DFT (LDA) run on B2 MgY (space group Pm3̄m, cubic), (110) facet, 10.8 Å film finished: γ_surf = 1.09 J/m^2
r²SCAN+rVV10 run on Fe₂CoNi (space group Cm, monoclinic), (010) facet, 6.3 Å film (remark: doubtful: it includes the strain energy of another functional's geometry) finished: γ_surf = 2.76 J/m^2
DFT (PBEsol) run on delta-tungsten mononitride (space group P6̄m2, hexagonal), (112̄0) facet, 10.0 Å film (remark: doubtful: it includes the strain energy of another functional's geometry) finished: γ_surf = 2.06 J/m^2
rigid-ion Morse (force field) run on ScZnAlO4 (space group R3m), (11-20) surface, 8.0 Å film finished: γ_surf = 1.68 J/m^2
EAM (force field) run on CoNiAl₂ (space group Cmcm, orthorhombic), (001) facet, 8.2 Å film finished: γ_surf = 2.54 J/m^2
CHGNet 0.3.0 (machine-learned potential) run on Cd₃SSe₂ (space group Imm2, orthorhombic), (010) facet, 6.4 Å film finished: γ_surf = 0.16 J/m^2
SevenNet-l3i5 (machine-learned potential) run on B2 NiAl (space group Pm-3m), (110) surface, 4.1 Å film finished: γ_surf = 1.45 J/m^2
DFT (PBEsol) run on CaCl2-type CaBr2 (space group Pnnm), (001) surface, 8.6 Å film finished: γ_surf = 0.33 J/m^2
PET-OMAD-S (machine-learned potential) run on Ta2NbC3 (space group Immm), (001) surface, 9.5 Å film finished: γ_surf = 3.52 J/m^2
DFT (r2SCAN) run on CoNiGeSi (space group Pmc2₁, orthorhombic), (010) facet, 17.3 Å film finished: γ_surf = 2.29 J/m^2
DFT (PBEsol) run on Co2Cu (space group C2/m), (100) surface, 9.0 Å film (remark: doubtful: it includes the strain energy of another functional's geometry) finished: γ_surf = 2.41 J/m^2
SevenNet-0 (machine-learned potential) run on rutile SnO2 (space group P42/mnm), (100) surface, 7.1 Å film finished: γ_surf = 1.03 J/m^2
DFT (PBE) run on chalcopyrite copper gallium diselenide, (110) facet, 5.9 Å film (remark: doubtful: it includes the strain energy of another functional's geometry) finished: γ_surf = 0.29 J/m^2
DFT (PBEsol) run on Ga₂Al₃PAs₄ (space group I4̄m2, tetragonal), (100) facet, 8.0 Å film finished: γ_surf = 0.78 J/m^2
DFT (PBE) run on NaSn2As2 (space group R-3m), (11-20) surface, 6.1 Å film finished: γ_surf = 0.55 J/m^2
PET-OMAD-S (machine-learned potential) run on Au (gold), (110) facet, 22.9 Å film finished: γ_surf = 1.22 J/m^2 [experimental value: Au (fcc, Fm-3m): mean surface energy = 1.4 J/m²]
MACE-MPA-0 (machine-learned potential) run on orthorhombic tridymite (silica) (space group C222₁, orthorhombic), (110) facet, 4.4 Å film finished: γ_surf = 0.57 J/m^2 [experimental value: SiO2 (amorphous): mean surface energy = 0.26 J/m² (296 K, total surface energy, anhydrous, heat of solution)]
DFT (PBEsol) run on wurtzite zinc telluride, (112̄0) facet, 6.4 Å film finished: γ_surf = 0.31 J/m^2 [experimental value: ZnTe (F-43m): surface energy = 0.56 J/m² ((110) face, fracture energy, fracture experiments)]
DFT (r2SCAN) run on MoGeSi (space group Pmn2₁, orthorhombic), (100) facet, 5.1 Å film (remark: doubtful: it includes the strain energy of another functional's geometry) finished: γ_surf = 2.10 J/m^2
DFT (PBEsol) run on Nb₂CN (space group P3̄m1, trigonal), (112̄0) facet, 10.5 Å film finished: γ_surf = 3.33 J/m^2
DFT (r2SCAN) run on V2HfTa2C5 (space group Immm), (010) surface, 8.8 Å film (remark: doubtful: it includes the strain energy of another functional's geometry) finished: γ_surf = 1.39 J/m^2
MACE-MPA-0 (machine-learned potential) run on CaLaAlO₄ (space group I4mm, tetragonal), (100) facet, 5.6 Å film finished: γ_surf = 1.38 J/m^2
DFT (PBE) run on Pd (palladium), (110) facet, 12.3 Å film (remark: doubtful: it includes the strain energy of another functional's geometry) finished: γ_surf = 1.58 J/m^2 [experimental value: Pd (fcc, Fm-3m): mean surface energy = 2.1 J/m²]
PBEsol+D3(BJ) run on InGa₂PSb₂ (space group I4̄m2, tetragonal), (100) facet, 4.3 Å film (remark: doubtful: it includes the strain energy of another functional's geometry) finished: γ_surf = 0.70 J/m^2
MACE-MPA-0 (machine-learned potential) run on Ni2GaAs (space group Pmn21), (100) surface, 5.1 Å film finished: γ_surf = 1.16 J/m^2
DFT (PBEsol) run on NiAg2Al5 (space group Pmm2), (110) surface, 7.0 Å film finished: γ_surf = 0.77 J/m^2
DFT (PBEsol) run on RuNiSi4 (space group R-3m), (11-20) surface, 5.8 Å film finished: γ_surf = 1.54 J/m^2
SevenNet-0 (machine-learned potential) run on CsMn₂P₂ (space group I4/mmm, tetragonal), (101) facet, 3.7 Å film finished: γ_surf = 0.78 J/m^2
DFT (PBE) run on FeNi₂ (space group I4/mmm, tetragonal), (100) facet, 3.8 Å film finished: γ_surf = 2.31 J/m^2
DFT (PBE) run on CaMnBi2 (space group P4/nmm), (100) surface, 6.8 Å film (remark: not the ground state; doubtful: it includes the strain energy of another functional's geometry) finished: γ_surf = 0.69 J/m^2
DFT (PBE) run on PdNi₃Si₄ (space group P2₁/m, monoclinic), (010) facet, 8.5 Å film finished: γ_surf = 1.65 J/m^2
DFT (PBE) run on zinc-blende niobium nitride (space group F4̄3m, cubic), (110) facet, 11.8 Å film finished: γ_surf = 0.59 J/m^2